Calculated properties

HSE06 on r²SCAN geometries run on a-In-Ga-O (cation ratio In:Ga = 1:2), O atom (bonded to 1 In and 2 Ga; 2.43 Å from the defect) at an O vacancy holding one H (charge +1; as H on metal; the missing O was bonded to 1 In and 3 Ga; nearest metals Ga at 1.9 Å, Ga at 1.9 Å, Ga at 2.2 Å, In at 2.3 Å and Ga at 3.4 Å) (remark: such values missed their lab check; a learned potential made the glass) finished: ¹⁷O NMR quadrupolar coupling parameter C_Q = 5.73 MHz
LAK on r²SCAN geometries run on amorphous In-Ga oxide (In:Ga = 1:5), O atom (bonded to 2 In and 2 Ga; 3.32 Å from the defect) at an O vacancy (charge +2; the missing O was bonded to 1 In and 2 Ga; nearest metals Ga at 2.5 Å, In at 2.7 Å, In at 3.4 Å, Ga at 3.6 Å and Ga at 3.7 Å) (remark: such values missed their lab check; a learned potential made the glass; includes a lasting rearrangement of the glass) finished: ¹⁷O NMR quadrupolar coupling parameter C_Q = 2.57 MHz
r²SCAN with semicore states run on a-Ga-Zn-O (cation ratio Ga:Zn = 1:1), O atom (bonded to 2 Ga and 1 Zn at 1.80 to 1.98 Å), quenched structure 4, no defects (remark: such values missed their lab check; a learned potential made the glass) finished: ¹⁷O NMR quadrupolar coupling parameter C_Q = 4.56 MHz
LAK on r²SCAN geometries run on a-Ga-Zn-O (cation ratio Ga:Zn = 5:1), O atom (bonded to 3 Ga; 3.76 Å from the defect) at interstitial H (charge +1; as a hydroxyl; nearest metals Ga at 2.3 Å, Ga at 2.4 Å, Ga at 2.6 Å, Zn at 2.6 Å and Ga at 3.1 Å) (remark: such values missed their lab check; a learned potential made the glass) finished: ¹⁷O NMR quadrupolar coupling parameter C_Q = 5.19 MHz
r2SCAN run on amorphous indium gallium zinc oxide with an atomic ratio of In:Ga:Zn = 1:3:6, O atom (bonded to 1 In, 1 Ga and 2 Zn; 3.35 Å from the defect) at an O vacancy with one H 2.4 Å away (charge -1; as H on metal; the missing O was bonded to 2 In, 1 Ga and 1 Zn; the metals nearest to the vacant site are In at 1.7 Å, Ga at 1.9 Å, Zn at 2.3 Å, In at 2.6 Å and Zn at 3.4 Å) (remark: such values missed their lab check; a learned potential made the glass; it may ionize in a larger cell; metals trap two of the electrons, and in HSE06 such forms are almost never as stable as charge +1; the sign means little, as η is near 1) finished: ¹⁷O NMR quadrupolar coupling parameter C_Q = -1.91 MHz, ηQ = 0.90
r2SCAN run on amorphous Ga-Zn oxide (Ga:Zn = 2:1), O atom (bonded to 3 Ga; 3.66 Å from the defect) at interstitial H (charge -1; as a hydroxyl; nearest metals Ga at 2.3 Å, Zn at 2.5 Å, Ga at 2.7 Å, Zn at 2.8 Å and Ga at 2.9 Å) (remark: such values missed their lab check; a learned potential made the glass; metals trap two of the electrons) finished: ¹⁷O NMR quadrupolar coupling parameter C_Q = 3.85 MHz, ηQ = 0.22
r²SCAN with semicore states run on a-Ga-Zn-O (cation ratio Ga:Zn = 1:5), O atom (bonded to 4 Zn at 1.89 to 2.18 Å), quenched structure 4, no defects (remark: such values missed their lab check; a learned potential made the glass) finished: ¹⁷O NMR quadrupolar coupling parameter C_Q = 2.40 MHz
LAK on r²SCAN geometries run on amorphous In-Ga-Zn oxide (In:Ga:Zn = 1:4:1), O atom (bonded to 1 In, 1 Ga and 1 Zn; 2.98 Å from the defect) at interstitial H (charge -1; as H on metal; nearest metals Ga at 1.6 Å, Zn at 1.8 Å, Ga at 2.8 Å, Ga at 2.9 Å and In at 3.1 Å) (remark: such values missed their lab check; a learned potential made the glass; usually not the lowest form at this charge; includes a lasting rearrangement of the glass) finished: ¹⁷O NMR quadrupolar coupling parameter C_Q = -4.54 MHz
HSE06 on r²SCAN geometries run on a-In-Ga-O (cation ratio In:Ga = 2:1), O atom (neighbours Ga at 1.84 Å (which has 4 O), In at 2.18 Å (6 O), In at 2.20 Å (5 O); 2.19 Å from the defect) at an O vacancy (charge +2; the missing O was bonded to 2 In and 1 Ga; nearest metals In at 2.0 Å, In at 2.1 Å, Ga at 2.4 Å, In at 2.9 Å and Ga at 3.4 Å) (remark: such values missed their lab check; a learned potential made the glass; includes a lasting rearrangement of the glass) finished: ¹⁷O NMR quadrupolar coupling parameter C_Q = 5.37 MHz, ηQ = 0.12
LAK on r²SCAN geometries run on amorphous indium gallium zinc oxide with an atomic ratio of In:Ga:Zn = 4:1:1, O atom (bonded to 3 In; 2.72 Å from the defect) at an O vacancy holding two H (charge 0; as two H on metals; the missing O was bonded to 4 In; nearest metals In at 2.1 Å, In at 2.2 Å, In at 2.3 Å, In at 2.4 Å and Ga at 3.2 Å) (remark: such values missed their lab check; a learned potential made the glass) finished: ¹⁷O NMR quadrupolar coupling parameter C_Q = 5.07 MHz
r²SCAN with semicore states run on a-In-Zn-O (cation ratio In:Zn = 2:1), O atom (bonded to 2 In and 2 Zn at 1.95 to 2.21 Å), quenched structure 5, no defects (remark: such values missed their lab check; a learned potential made the glass) finished: ¹⁷O NMR quadrupolar coupling parameter C_Q = 1.63 MHz
r2SCAN run on amorphous InGaZnO4, O atom (bonded to 1 In, 1 Ga and 2 Zn; 3.21 Å from the defect) at interstitial H (charge -1; as H on metal; nearest metals In at 1.8 Å, In at 2.2 Å, Zn at 2.4 Å, Ga at 3.1 Å and Ga at 3.3 Å) (remark: such values missed their lab check; a learned potential made the glass; usually not the lowest form at this charge; includes a lasting rearrangement of the glass; the sign means little, as η is near 1) finished: ¹⁷O NMR quadrupolar coupling parameter C_Q = -1.09 MHz, ηQ = 0.93
HSE06 on r²SCAN geometries run on amorphous indium gallium zinc oxide with an atomic ratio of In:Ga:Zn = 3:1:1, O atom (bonded to 2 In and 1 Zn; 3.18 Å from the defect) at interstitial H (charge +1; as a hydroxyl; nearest metals In at 2.6 Å, In at 2.6 Å, In at 2.6 Å, Ga at 2.7 Å and In at 2.8 Å) (remark: such values missed their lab check; a learned potential made the glass; includes a lasting rearrangement of the glass) finished: ¹⁷O NMR quadrupolar coupling parameter C_Q = 5.60 MHz
LAK on r²SCAN geometries run on amorphous In-Zn oxide (In:Zn = 1:2), O atom (bonded to 4 In; 3.31 Å from the defect) at an O vacancy holding one H (charge +1; as H on metal; the missing O was bonded to 1 In and 3 Zn; nearest metals Zn at 1.7 Å, In at 1.9 Å, Zn at 2.2 Å, Zn at 2.7 Å and In at 3.3 Å) (remark: such values missed their lab check; a learned potential made the glass) finished: ¹⁷O NMR quadrupolar coupling parameter C_Q = -2.57 MHz
HSE06 on r²SCAN geometries run on amorphous Ga-Zn oxide (Ga:Zn = 1:2), O atom (bonded to 2 Ga and 2 Zn; 2.60 Å from the defect) at an O vacancy holding one H (charge -1; as H on metal; the missing O was bonded to 2 Ga and 1 Zn; nearest metals Zn at 1.8 Å, Ga at 1.9 Å, Ga at 2.1 Å, Zn at 2.7 Å and Ga at 3.4 Å) (remark: such values missed their lab check; a learned potential made the glass; metals trap two of the electrons, and in HSE06 such forms are almost never as stable as charge +1) finished: ¹⁷O NMR quadrupolar coupling parameter C_Q = 2.88 MHz
HSE06 on r²SCAN geometries run on amorphous indium gallium zinc oxide with an atomic ratio of In:Ga:Zn = 3:2:1, O atom (bonded to 3 In and 1 Zn; 3.76 Å from the defect) at interstitial H (charge -1; as a hydroxyl; nearest metals In at 2.4 Å, Zn at 2.4 Å, In at 2.5 Å, Ga at 2.6 Å and In at 3.1 Å) (remark: such values missed their lab check; a learned potential made the glass; metals trap two of the electrons, and in HSE06 such forms are almost never as stable as charge +1) finished: ¹⁷O NMR quadrupolar coupling parameter C_Q = -3.64 MHz
r2SCAN run on amorphous indium gallium zinc oxide with an atomic ratio of In:Ga:Zn = 2:3:1, O atom (bonded to 3 Ga; 3.46 Å from the defect) at interstitial H (charge -1; as a hydroxyl; nearest metals Ga at 2.3 Å, Ga at 2.4 Å, In at 2.7 Å, In at 2.8 Å and In at 3.0 Å) (remark: such values missed their lab check; a learned potential made the glass; metals trap two of the electrons, and in HSE06 such forms are almost never as stable as charge +1; includes a lasting rearrangement of the glass) finished: ¹⁷O NMR quadrupolar coupling parameter C_Q = 5.57 MHz, ηQ = 0.29
r²SCAN with semicore states run on a-In-Ga-O (cation ratio In:Ga = 1:1), O atom (bonded to 2 In and 1 Ga at 1.86 to 2.16 Å), quenched structure 8, no defects (remark: such values missed their lab check; a learned potential made the glass) finished: ¹⁷O NMR quadrupolar coupling parameter C_Q = 4.54 MHz